tetragonal GaMg2AgSe4 (space group I-42m), (101) surface plane, outermost layer a half layer of Ag, subsurface Se, from the bulk band edges | HSE06 | ionization potential: 6.32 eV
tetragonal ordered Ge0.5Si0.5S2 (space group I-4), (001) surface plane, outermost layer a half layer of Ge, subsurface 2 S, from the bulk band edges | HSE06 | ionization potential: 7.42 eV
orthorhombic PdCoZnO4 (space group Imma), (011) surface plane, outermost layer a half layer of Pd, subsurface Zn, from the bulk band edges | r2SCAN | ionization potential: 4.83 eV
Co2(OH)3Cl (space group C2/m), (31-1) surface, ending in Co2O4H4 over OHCl, from the bulk band edges | r²SCAN+U | ionization potential: 5.41 eV
orthorhombic SnMnAgS4 (space group Imma), (011) surface plane, outermost layer a half layer of Sn, subsurface Ag, from the bulk band edges | r2SCAN | ionization potential: 5.36 eV
alpha-zinc sulfate, (110) surface plane, outermost layer O, subsurface O and O, from the bulk band edges | r2SCAN | ionization potential: 7.98 eV
orthorhombic SrGe2B2O8 (space group Pnma), (100) surface plane, outermost layer O (out of 3 O), subsurface 2 B, 2 O (out of 3 O) and 2 O, from the bulk band edges | r2SCAN | ionization potential: 7.15 eV
hexagonal La3Ba2Si3O12F (space group P6_3/m), (10-11) surface plane, outermost layer a half layer of O, subsurface a half layer of La, O, a half layer of O and Si, from the bulk band edges | HSE06 | ionization potential: 6.40 eV
BaSi2-type barium digermanide, (101) surface plane, outermost layer 2 Ge, subsurface Ba, from the bulk band edges | r2SCAN | ionization potential: 3.97 eV
rhombohedral NiFeTi2Sb2 (space group R3m), (10-11) surface plane, outermost layer Sb, subsurface Ti and Ni, from the bulk band edges | HSE06 | ionization potential: 5.21 eV
cubic YRb3F6 (space group Fm-3m), (110) surface plane, outermost layer 2 F, subsurface Rb3YF2, from the bulk band edges | r2SCAN | ionization potential: 7.79 eV
monoclinic Ba2P7Br (space group P2_1/m), (001) surface plane, outermost layer P, subsurface P and Ba, from the bulk band edges | r²SCAN+rVV10 | ionization potential: 4.63 eV
cubic K3SbSe3 (space group P2_13), (110) surface plane, outermost layer K, subsurface Se and 2 Se, from the bulk band edges | HSE06 | ionization potential: 3.85 eV
beta-lanthanum disulfide, (201) surface plane, outermost layer S, subsurface S and 2 S, from the bulk band edges | r2SCAN | ionization potential: 4.72 eV
Ca2CoTeO6 (space group P21/c), (11-2) surface, ending in 0.5 O (out of 2 O) over half a plane of CoTe, 1.5 O (out of 2 O) and O, from the bulk band edges | r²SCAN+U | ionization potential: 5.67 eV
Pb5Zr2Ti3O15 (space group Pmm2), (100) surface, ending in Zr2Ti3O10 over Pb5O5, from the bulk band edges | r2SCAN | ionization potential: 5.56 eV
rhombohedral ordered Ba3.5Ca0.5IrO6 (space group R32), (01-12) surface plane, outermost layer BaCa (out of Ba3Ca), subsurface O and O, from the bulk band edges | HSE06 (remark: The ionisation energy lies outside the usual range, so it may be wrong) | ionization potential: 1.68 eV
cubic ordered In1.5Ga0.5O3 (space group Ia-3), (332) surface plane, outermost layer O (out of In2O2), subsurface a half layer of In2O2, In4O6 (out of In4O8) and O, from the bulk band edges | r2SCAN | ionization potential: 6.73 eV
tetragonal SnMnCa (space group P4/nmm), (100) surface plane, outermost layer SnMnCa, subsurface SnMnCa, from the bulk band edges | HSE06 | ionization potential: 3.76 eV
SbAs3Se6 (space group P21/m), (10-2) surface, ending in Se over Sb, from the bulk band edges | r²SCAN+rVV10 | ionization potential: 5.11 eV
orthorhombic HfAgYS4 (space group Imma), (001) surface plane, outermost layer Ag, subsurface 2 S, from the bulk band edges | HSE06 | ionization potential: 5.82 eV
tetragonal Hf3Ba4S10 (space group I4/mmm), (001) surface plane, outermost layer S, subsurface Ba, from the bulk band edges | r²SCAN+rVV10 | ionization potential: 4.41 eV
orthorhombic CoKCs2F6 (space group Immm), (110) surface plane, outermost layer F, subsurface 2 Cs, from the bulk band edges | r²SCAN+U | ionization potential: 6.40 eV
monoclinic potassium hexachlorostannate, (011) surface plane, outermost layer KCl, subsurface 4 Cl, from the bulk band edges | r²SCAN+rVV10 | ionization potential: 7.45 eV
triclinic Pb4Rb2O7 (space group P-1), (001) surface plane, outermost layer Pb, subsurface Pb and O, from the bulk band edges | r2SCAN | ionization potential: 5.57 eV
monoclinic VSrO3 (space group P2_1/m), (11-1) surface plane, outermost layer O, subsurface 2 O, from the bulk band edges | HSE06 | ionization potential: 5.15 eV
orthorhombic AlYGeO5 (space group Pbam), (100) surface plane, outermost layer 2 O, subsurface Ge, 2 O, Y and Al2O2, from the bulk band edges | r2SCAN | ionization potential: 8.00 eV
MgZn3Te4 (space group I-42m), (001) surface, ending in half a plane of Zn over 2 Te, from the bulk band edges | HSE06 | ionization potential: 5.67 eV
orthorhombic Fe2Sr2O5 (space group Ima2), (110) surface plane, outermost layer a half layer of Fe, subsurface SrO, from the bulk band edges | HSE06 | ionization potential: 4.79 eV
monoclinic CrRbI3 (space group C2/c), (001) surface plane, outermost layer Rb, subsurface 2 I, from the bulk band edges | HSE06 | ionization potential: 5.43 eV
Na2OsO4 (space group P-62m), (21-30) surface, ending in O over NaO (out of NaO2), O, Na, Os (out of NaOs) and O, from the bulk band edges | r2SCAN | ionization potential: 4.27 eV
orthorhombic alumina (space group Pna2_1), (110) surface plane, outermost layer AlO (out of Al5O8), subsurface Al4O7 (out of Al5O8) and Al6O8, from the bulk band edges | r2SCAN | ionization potential: 7.26 eV